Formula  System  Method  Remark  Result
a shorted capacitor of polar (Pca21) Hf0.5Zr0.5O2 (001) between O-ended IrO2(100) electrodes  10 cation planes thick, ordered alloy, rutile IrO2 strained to fit the film, abrupt single-domain model, polarization counted from cubic fluorite  RPBE on r²SCAN+rVV10 geometries  the same calculation in r2SCAN+rVV10 missed its lab check; includes any change in the interface's bonding  ΔΦ_B for electrons (P away from electrode − P toward electrode) 1.90 eV
polar tetragonal (P4mm) KNbO3(001) slab between the (001) faces of two short-circuited iron electrodes  monodomain ferroelectric of 17 cation planes with NbO2 terminations, bcc iron epitaxially strained to it, atomically sharp interfaces  r²SCAN+rVV10  this method missed its lab check; sensitive to the k-mesh; carriers spilled into the film in r2SCAN+rVV10, so barriers and fields reflect a pinned band edge, not the interface; includes any change in the interface's bonding  ΔΦ_B for electrons (P away from electrode − P toward electrode) 0.87 eV; effective electrode screening length (λ_eff) 0.177 angstrom
a shorted capacitor of wurtzite Ga0.67Sc0.33N (0001) between CoAl(110) electrodes  8 cation planes thick, ordered alloy with zigzag chains of the rarer cation, CsCl-type CoAl strained to fit the film, abrupt single-domain model  LDA on r²SCAN+rVV10 geometries  the same calculation in r2SCAN+rVV10 missed its lab check; the electrode is strained by up to 6.6%; includes any change in the interface's bonding  ΔΦ_B for electrons (P away from electrode − P toward electrode) -0.67 eV
short-circuited Au(111)/wurtzite Ga0.67Sc0.33N(0001)/Au(111) capacitor  thickness 8 cation planes, cation-ordered alloy (zigzag chains of the less abundant cation), fcc-Au strained in plane to the ferroelectric, atomically sharp interfaces, monodomain  r²SCAN+rVV10  this method missed its lab check; includes any change in the interface's bonding  ΔΦ_B for electrons (P away from electrode − P toward electrode) 0.55 eV; effective electrode screening length (λ_eff) 0.022 angstrom
orthorhombic (Pca2_1) Hf0.5Zr0.5O2(001) ferroelectric capacitor with Al(111) electrodes at zero bias  8 cation planes in the ordered alloy film, lattice mismatch taken up by straining the fcc aluminum, sharp-interface monodomain model, polarization relative to the cubic fluorite parent  PBEsol with a finer k-mesh on r²SCAN+rVV10 geometries  the same calculation in r2SCAN+rVV10 missed its lab check; the electrode is strained by up to 6.9%; includes any change in the interface's bonding  ΔΦ_B for electrons (P away from electrode − P toward electrode) -0.17 eV
capacitor stack at 0 V (film: wurtzite Zn0.67Mg0.33O (0001), both electrodes: Zr (0001))  8 cation layers thick, ordered alloy with zigzag minority-cation chains, hcp Zr strained to match the film, single domain  RPBE on r²SCAN+rVV10 geometries  the same calculation in r2SCAN+rVV10 missed its lab check; an interface reacted; carriers spilled into the film in r2SCAN+rVV10, so barriers and fields reflect a pinned band edge, not the interface; includes any change in the interface's bonding  ΔΦ_B for electrons (P away from electrode − P toward electrode) -0.83 eV
(001)-oriented polar orthorhombic Hf0.5Zr0.5O2 film (space group Pca2_1) between two short-circuited RuAl(110) electrodes  8 cation planes thick, ordered alloy, CsCl-type RuAl strained to fit the film, abrupt single-domain model, polarization counted from cubic fluorite, with 1/2 O added and 1/2 H added for each outermost cation at its top interface, at the top electrode  spin-polarized r²SCAN+rVV10 on geometries relaxed without spin  the same calculation in r2SCAN+rVV10 missed its lab check; includes any change in the interface's bonding  ΔΦ_B for electrons (P away from electrode − P toward electrode) -0.22 eV
a shorted capacitor of tetragonal (P4mm) PbZr0.5Ti0.5O3 (001) between Rh-ended RhAl(001) electrodes  16 cation planes thick, ending in (Zr,Ti)O2 below and PbO above, ordered alloy, CsCl-type RhAl strained to fit the film, abrupt single-domain model, at the bottom electrode  r²SCAN+rVV10  this method missed its lab check; the electrode is strained by up to 5.2%; a band edge is near the Fermi level in r2SCAN+rVV10, so carriers may spill into the film; includes any change in the interface's bonding  ΔΦ_B for electrons (P away from electrode − P toward electrode) 1.54 eV; effective electrode screening length (λ_eff) 0.091 angstrom